DFT results

Task: estimate the HSE06 hybrid DFT result for CaNiSi2O6 clinopyroxene.
Answer: theoretical minimum direct energy gap 6.04 eV

Q: What does r2SCAN meta-GGA give for Ca26MgF54 (Fm-3m)?
A: The ΔEf is -4.23 eV/atom.

Task: estimate the r2SCAN+U result for K2Fe2O(BO3)2 (P321).
Answer: theoretical minimum direct energy gap 3.34 eV

Q: What does DD-RSH-CAM with spin-orbit coupling give for Hf1 O6 Sr4 (R-3c)?
A: The theoretical band gap is 6.77 eV.

Task: estimate the HSEsol result for N-phase NaNbO3.
Answer: magnetic moment 0.00 μ_B/atom

Task: estimate the r2SCAN+rVV10 result for PbSb2O6-type SrSb2O6 (P-31m).
Answer: K0 106 GPa

Task: estimate the r2SCAN+rVV10 result for the (0001) surface of KInCr2O8 (R-3).
Answer: E_vac − E_CBM (semilocal DFT) 4.19 eV and ionisation energy I at the semilocal level 7.14 eV

Q: What does HSE06 hybrid DFT give for Br3 Cs1 Sr1 (Pnma)?
A: The theoretical band gap is 5.86 eV.

Task: estimate the r2SCAN meta-GGA result for δ′-NbN (P63/mmc).
Answer: ΔEf -1.31 eV/atom
Experimentally, NbN (phase not stated) has a formation enthalpy of -59 kcal/mol (298 K).

Task: estimate the r2SCAN meta-GGA result for Cu6 Th5 (Cmmm).
Answer: magnetic moment 0.00 μ_B/atom

Q: What does r2SCAN meta-GGA give for Ca7NbSi2N9 (P21/m)?
A: The cell volume per atom is 14.0 Å³/atom.

Task: estimate the r2SCAN meta-GGA result for Tb2RhAl4Si2 (I4/mmm).
Answer: ΔEf -0.80 eV/atom

Task: estimate the r2SCAN meta-GGA result for Mo2CoB2 (Immm).
Answer: K0 327 GPa

Q: What does r2SCAN meta-GGA give for a (130)-oriented Al1 Hf2 N1 Zr1 surface (Cmcm)?
A: The specific surface energy is 1.92 J/m2.

Q: What does Slack's formula on r2SCAN's elastic constants give for Ag16 Be7 Ge8 S32 Zn1 (I-4)?
A: The lattice thermal conductivity at 300 K from the Slack model is 0.4 W m⁻¹ K⁻¹.

Task: estimate the r2SCAN meta-GGA result for a (101)-oriented Mg1 Nb2 O6 surface (P21/c) (same facet, different termination).
Answer: specific surface energy 0.92 J/m2

Q: What does r2SCAN meta-GGA give for KLaPdO3 (Immm)?
A: The ΔEf is -2.09 eV/atom.

Task: estimate the HSE06 hybrid DFT result for Ba3 Hf2 O7 (I4/mmm).
Answer: theoretical minimum direct energy gap 5.30 eV

Task: estimate the r2SCAN meta-GGA result for the (021) surface of epsilon1-Cu3Ge (Pmmn).
Answer: workfunction 4.59 eV
Experimentally, Cu3Ge (Pmmn) has a work function of 4.47 eV (epitaxial film on sapphire, average value, Kelvin probe force microscopy).

Q: What does r2SCAN+rVV10 give for AuGe2As3 (Cc)?
A: The elongation of the equilibrium crystal shape is 1.03, the flatness of the equilibrium crystal habit is 1.05, the fractional area of the dominant set of symmetry-equivalent faces on the Wulff polyhedron is 22 %, the average surface energy of the equilibrium crystal shape is 0.611 J/m2, the E_f of a 5 nm nanoparticle is 0.136 eV/atom and the sphericity of the Wulff shape is 0.95.

Q: What does r2SCAN meta-GGA give for BiIn2S4 (P4/nnc)?
A: The ΔEf is -0.63 eV/atom.

Q: What does GW (G0W0@HSE06) give for Sb2Te2S (R-3m) (start: HSE06)?
A: The theoretical band gap is 0.44 eV.

Q: What does r2SCAN+rVV10 give for O5 Pb2 W1 (C2/m)?
A: The ΔEf is -1.89 eV/atom.

Task: estimate the r2SCAN+rVV10 result for michenerite (BiPdTe).
Answer: cell volume per atom 25.0 Å³/atom